Simulation summary

According to GGA-PBEsol, LiZrPtGa (space group F-43m) has a mean electronic relative permittivity of 17.61, a long-wavelength refractive index (mean over directions) of 4.197 and a birefringence (extraordinary less ordinary index) of 0.000.

According to GGA-PBEsol, FrRbK₂OBr₂ (space group I4mm) (in the FrRbK₂OI₂ lattice) (remark: doubtful) has a mean electronic relative permittivity of 2.827 and a long-wavelength refractive index (mean over directions) of 1.681.

According to GGA-PBEsol, Cs2GeF2Cl4 (space group I4/mmm) (+3% biaxial strain in the (001) plane) has a mean electronic relative permittivity of 2.546, a long-wavelength refractive index (mean over directions) of 1.596 and a birefringence (extraordinary less ordinary index) of -0.064.

At the r2SCAN+D3(BJ)-ATM level, Rb₂NbSeI₂Br₃ (space group Fmm2) (remark: doubtful) shows a mean electronic relative permittivity of 4.244 and a long-wavelength refractive index (mean over directions) of 2.060.